Formula & Case & Method & Remark & Result \\
\hline
Si(110):H, one H on each top Si atom, after substituting I for 0.8 H per nm² & reaction H(surface) + HI(g) → I(surface) + H2(g), surface area of 1.25 nm² per cell & rev-vdW-DF2//r²SCAN+rVV10 & r2SCAN+rVV10 missed its lab check on metals & mean reaction energy (from zero up to this coverage) -0.88 eV \\
fluorinated m-HfO2(001) with 7.6 bridging F/nm² & C atom (bonded to 3 F and C; C-F 1.31 to 1.42 Å, C-C 1.55 Å) of intact adsorbed hexafluoroacetylacetone (enol), at a coverage of 0.95/nm² & HSE06 ΔSCF on r²SCAN+rVV10 geometries & its lab check passed, but had no case like this; one of several forms of this termination; the surface is metastable, as it has a lower form; at best metastable, as a reacted form is lower & core-level C 1s binding energy (from the vacuum level of the adsorbate-free surface, calibrated to one measured line) 298.75 eV \\